{"compound": "NpAl4", "space_group": "Imma", "method": "r2SCAN", "density of electronic states at ε_F [per eV per atom]": 0.28}
{"compound": "monoclinic HgCs2IBr3", "space_group": "#11", "method": "r²SCAN+rVV10", "density of states effective mass for electrons [mₑ]": 0.56, "effective conduction band density of states (300 K) [per cm³]": 1.1e+19, "CB1–CB2 separation [eV]": 0.59, "hole mass [mₑ]": 2.5, "hole DOS effective mass [mₑ]": 3.1, "300 K effective density of valence-band states N_V [per cm³]": 1.3e+20}